DFT results

[PBEsol, Reuss's bound at 300 K] Y3Rh2B14 (P2/m): Reuss bulk modulus at 300 K by PBEsol = 192.4 GPa
[r²SCAN+rVV10] Zr2(CN2)N2 (P-3m1): volume = 12.5 Å³ per atom
[DFT-r2SCAN] SrAg2P2 (I4/mmm): formation energy = -0.51 eV per atom
[DFT-r2SCAN] NaGeTaO5 (C2/c): mean electron effective mass = 0.83 electron masses
[r²SCAN+rVV10] NbSe (P-6m2): net magnetic moment = 0.00 μB per atom
[DFT-r2SCAN] ScHf2P (Pnma): volume = 19.6 Å³ per atom
[Boltzmann equation in PET-MAD, on a structure that the potential relaxed and DFT didn't] AgYF4 (I4_1/amd), temperature: 300: share of the lattice thermal conductivity that is tunnelling between modes at 300 K by the Boltzmann equation in a learned potential = 21 %, share of the heat-carrying phonons' scattering that is by four-phonon collisions at 300 K by the Boltzmann equation in a learned potential = 13 %, free path beyond which half of the heat is carried at 300 K by the Boltzmann equation in a learned potential = 12.8 nm
[DFT-PBEsol] LaB2C2 (P4/mbm): rise of pressure for each kelvin at fixed volume and 300 K by PBEsol = 2.41 MPa/K, absolute value of the mean linear thermal expansion at 300 K by PBEsol = 5.2 10⁻⁶/K
[DFT-r2SCAN] BaCaH4 (Pmc2_1): formation energy = -0.62 eV per atom
[DFT-r2SCAN] TlBi3O4I2 (Amm2): density = 8.18 g/cm³, energy above competing phases = 34 meV/atom, cohesive energy = 3.39 eV/atom
[DFT (LDA)] LiCa2NpO6 (P2_1/c), compare: mixture: calculated band gap in LDA = 1.13 eV
[r²SCAN+rVV10] orthorhombic SnF2: highest vibration at Γ, without the longitudinal shift = 450 cm⁻¹, strongest Raman line between 120 and 400 cm⁻¹ = 363 cm⁻¹, scattering efficiency of the strongest Raman line between 120 and 400 cm⁻¹ = 108.4 10⁻⁹ per cm and steradian, scattering efficiency of all the Raman lines between 120 and 400 cm⁻¹, longitudinal ones aside = 161.6 10⁻⁹ per cm and steradian, share of the strongest Raman line between 120 and 400 cm⁻¹ in the spectrum's area = 26 %